orthorhombic NdMnO3 by r²SCAN => enthalpy of formation -2.96 eV per atom
TaPt4 (space group I4/m), (121) face by r²SCAN => surface energy σ 1.82 J/m^2
HfRh (space group Pm-3m) by r²SCAN => formation energy E_f of the most favorable swap defect between two different elements 1.90 eV
ZrTeSe (space group P3m1), (11-20) face by r²SCAN => adsorption energy of intact H2 (r²SCAN) -0.24 eV